Calculated properties

- Co4NiSi10 (Immm): PBEsol volume 13 Å³/atom